Benchmark for MgB2SnO6 (R-3)

Thermal expansion at 300 K: calculated: DFT (PBEsol) 6.756 10⁻⁶/K; PET-OMAD-S (machine-learned potential) 6.793 10⁻⁶/K | expt.: 19 10⁻⁶/K (along c)